| formula | symmetry | method | remark | result |
|---|---|---|---|---|
| HfTiCu₄Al₂ | P4/mmm, no. 123 | r²SCAN | metallic, and in good metals electrons carry most of the heat | ratio of bulk to shear moduli (K/G) 2.31; longitudinal sound velocity 5.43 km s⁻¹; transverse elastic wave velocity vt 2.85 km s⁻¹; average sound speed v_avg 3.18 km s⁻¹; Debye temperature θD 393 K; minimum lattice thermal conductivity κ_min 1.1 W/mK |
| RbEu₂Br₅ | I4/mcm, no. 140 | r2SCAN+rVV10 | - | effective mass of electrons 0.97 m_e |
| K₄TlBr₅ | I4/m, no. 87 | r2SCAN+rVV10 | - | energy above hull (E_hull) 6 meV atom⁻¹; cohesive energy per atom 3.11 eV atom⁻¹; density 3.59 g/cm³; formation energy per atom including spin-orbit coupling -1.749 eV atom⁻¹ |
| BaCa₂LaCu | P4/mmm, no. 123 | r²SCAN | - | interband ε2 at 3 eV 4.5; interband ε2 at 5 eV 3.3 |
| ZrMn₃Rh₄ | Im3̄m, no. 229 | r²SCAN | - | bulk modulus K 179 GPa |
| SrZn₆Al₄ | P6̄m2, no. 187 | r²SCAN | - | interband ε2 at 0.5 eV 127; interband ε2 at 0.75 eV 91; interband ε2 at 1 eV 65; interband ε2 at 1.25 eV 86; interband ε2 at 1.5 eV 57; interband ε2 at 2 eV 32 |
| CsKNp₂O₇ | P4/mmm, no. 123 | r2SCAN+U | - | volume per atom 17.5 Å3/atom |
| TiCuZn6 | P4/mmm | r²SCAN | - | interband ε2 at 0.5 eV 37; interband ε2 at 0.75 eV 34; interband ε2 at 1 eV 29; interband ε2 at 1.25 eV 30; interband ε2 at 1.5 eV 33; interband ε2 at 2 eV 26 |
| Mn₃NiAl₄ | P4/mmm, no. 123 | r²SCAN | - | spectral width of the indefinite-permittivity range 0.00 eV; absorptive part ε2 of the interband dielectric function averaged from 800 to 2500 nm 35 |
| Hf₄TlInC₂ | P6̄m2, no. 187 | r²SCAN | - | zz component of the Tl electric-field-gradient tensor in its principal axis system -63.5 ×10²¹ V/m²; Tl quadrupolar asymmetry parameter ηQ 0.00; zz component of the In electric-field-gradient tensor in its principal axis system -26.1 ×10²¹ V/m²; In quadrupolar asymmetry parameter ηQ 0.00; size of the In NMR quadrupolar coupling CQ 487 MHz; highest-frequency In NQR line 81.2 MHz |
| Sc3Te4 | C2/m | r2SCAN+rVV10 | - | Sc 3d electron count per atom (filled states) 1.8; centroid of the occupied Sc 3d PDOS (EF = 0) -2.90 eV; Te 5s electron count per atom (filled states) 1.8; centroid of the occupied Te 5s PDOS (EF = 0) -11.80 eV; Te 5p electron count per atom (filled states) 4.7; centroid of the occupied Te 5p PDOS (EF = 0) -3.40 eV |
| C2H10Cl2N2 | P21/c | r2SCAN+rVV10 | - | average QTAIM charge of C 0.28 e; average QTAIM charge of H 0.33 e; average QTAIM charge of N -1.16 e; average QTAIM charge of Cl -0.76 e |
| LiBa2OsO6 | Fm-3m | r²SCAN | - | abs. cross section per particle volume (small sphere in water, 400–700 nm) 8.0 μm²/μm³; abs. cross section per particle volume (small sphere in water, 700–1350 nm) 0.19 μm²/μm³ |
| Ba₂AmSnO₆ | Fm3̄m, no. 225 | r²SCAN | - | electron effective mass for density of states calculations 2.3 m_e; effective conduction band density of states (300 K) 8.9e+19 cm⁻³; ΔE to next CB (same spin) 0.31 eV; E_CBM(opposite spin) − E_CBM 1.94 eV; valence-band hole effective mass 2.4 m_e; density-of-states mass md* for holes 1.8 m_e |
| Pd₃Ag | I4/mmm, no. 139 | r²SCAN | - | zz component of the Ag electric-field-gradient tensor in its principal axis system 0.75 ×10²¹ V/m²; Ag quadrupolar asymmetry parameter ηQ 0.00 |
| CaCuGe2O6 | C2/c | r2SCAN+U | - | calculated minimum direct band gap 2.07 eV |
| Ni₂TiSn | P6₃/mmc, no. 194 | r²SCAN | - | real permittivity ε′ at 633 nm 9.8; absorptive part ε2 of the complex permittivity for 633 nm light 29 |
| La3CoSn | P-1 | r²SCAN | - | mean Bader atomic volume of lanthanum 28.8 Å3; mean Bader atomic volume of cobalt 19.4 Å3; mean Bader atomic volume of tin 39.0 Å3 |
| CoGaO₃ | R3̄, no. 148 | r2SCAN+U | - | modulus of rigidity 123 GPa; Young's modulus 316 GPa; negative ratio of transverse to axial strain 0.29; density 6.45 g/cm³; modulus of hydrostatic compression 249 GPa; elastic anisotropy index Aᵁ 0.20 |
| NaMnPuCl₆ | P3̄1c, no. 163 | r2SCAN+U | - | E_f -2.08 eV atom⁻¹ |
| Eu(TeO3)Br | Pnma | r²SCAN | - | Te 5p electron count per atom (filled states) 1.9; occupied Te 5p band center relative to the valence band maximum -3.98 eV; Br 4p electron count per atom (filled states) 5.4; occupied Br 4p band center relative to the valence band maximum -1.04 eV; O 2p electron count per atom (filled states) 4.9; occupied O 2p band center relative to the valence band maximum -2.38 eV |
| SrCa₅Mn₄Ga₂O₁₆ | Pm, no. 6 | HSE | - | calculated VBM–CBM gap 0.00 eV |
| PtAuF₆ | P1̄, no. 2 | r²SCAN | - | electron effective mass at 12° from [111] 8.6 m_e; electron effective mass at 17° from the normal to the ac plane 13 m_e; electron effective mass at 11° from [111̄] 32 m_e |
| FeCoSb₄ | P2/m, no. 10 | r²SCAN | - | Sb 5p electron count per atom (filled states) 3.3; centroid of the occupied Sb 5p PDOS (EF = 0) -3.25 eV |